DFT results

The reaction Zr-O + NH3 → Zr-NH2 + H-O of one molecule with one Zr-O bond in Zr2Al2O7 (amorphous) (at one 2.17 Å bond picked as typical, with the attacked Zr bonded to 7 O, and the leaving O to 1 Al and 2 Zr at angles of 97° and 107° to the bond, before the molecule comes) was studied in r2SCAN+rVV10 (remark: a learned potential made the glass), where its Bader charge of the attacked Zr equals 2.66 e and its Bader charge of the leaving O equals -1.42 e.